Simulation summary

C10H14FeN4O12 (P-1), at 4 GPa; TASK; magnetic moment 0.10 μ_B/atom
Fe5Ni6Ga (C2/m); r2SCAN+rVV10; magnetic moment 1.52 μ_B/atom
Fe₅CoAl₂ intermetallic (Pbam), lattice parameters set to Fe₅CoGa₂ values; LAK; magnetic moment 1.83 μ_B/atom
VFeCoNi (Pmmm); DFT (LDA); magnetic moment 0.38 μ_B/atom
PdNi₅ intermetallic (C2/m); DFT-PBEsol; magnetic moment 0.59 μ_B/atom
CoPt7 (I4/mmm); SOGGA; magnetic moment 0.44 μ_B/atom
zinc copper aluminum oxide (ZnCuAl₄O₈) (F4̄3m), under 2 GPa; mBEEF; magnetic moment 0.07 μ_B/atom
iron gallium silicide (Fe₆GaSi) (R3̄m); DFT (LDA); magnetic moment 1.39 μ_B/atom
Sr2CrNbO6 (Fm-3m), spins alternating (111) planes; hybrid DFT (HSE06); magnetic moment 0.00 μ_B/atom
Mn₂FeNi₉ intermetallic (P3̄m1); r2SCAN+rVV10; magnetic moment 1.37 μ_B/atom
Co₆Ga₂Al intermetallic (C2/m); DFT-PBEsol; magnetic moment 0.83 μ_B/atom
barium tungsten copper oxide (Ba₂WCuO₆) (I4/mmm); WC (remark: doubtful: the run may have ended in a false, metastable or unconverged electronic or spin state); magnetic moment 0.00 μ_B/atom